r²SCAN predicts that InAlO3 [#186] has a net magnetic moment μ of 0.00 Bohr magnetons per atom.

HSE06 predicts that BeBCN3 [#176] has a net magnetic moment μ of 0.00 Bohr magnetons per atom.

r2SCAN+rVV10 gives MgZnBeTe3 [#9] a net magnetic moment μ of 0.00 Bohr magnetons per atom.

r²SCAN predicts that GdGe17Si6O47F [#1] (remark: the magnetic order is undecided) has a net magnetic moment μ of 0.10 Bohr magnetons per atom.

r²SCAN predicts that Fe10Pt17Al3 [#2] has a net magnetic moment μ of 1.20 Bohr magnetons per atom.

r²SCAN gives Ca3WO6 [#206] a net magnetic moment μ of 0.00 Bohr magnetons per atom.

r2SCAN+rVV10 gives Y2ZnSe4 [#186] a net magnetic moment μ of 0.00 Bohr magnetons per atom.

r2SCAN+rVV10 predicts that LiBiMg4Te3 [#160] has a net magnetic moment μ of 0.00 Bohr magnetons per atom.

r²SCAN gives SmTc2Ge2 [#139] (remark: 4f moments left out) a net magnetic moment μ of 0.50 Bohr magnetons per atom.

r²SCAN predicts that BaYHf2N4 [#166] has a net magnetic moment μ of 0.00 Bohr magnetons per atom.

HSE06 predicts that ZnBeTe2 [#33] has a net magnetic moment μ of 0.00 Bohr magnetons per atom.

r²SCAN predicts that MgHfZr4N6 [#65] has a net magnetic moment μ of 0.00 Bohr magnetons per atom.